With r2SCAN, we obtain for substitutional boron on an copper site in a-Cu$_{50}$Zr$_{50}$ (site-averaged) (remark: not checked against measurements; a learned potential made the glass; only 2 sites gave a value; sites were chosen for an easy hop of the host's atom) a barrier to jump into a neighbouring Cu vacancy of 1.16 eV.